Calculated properties

- PtSSe, point defect I_Se (site 3 of 4) in a sheet, 1-in-12 replacement: r²SCAN substitution energy 1.1 eV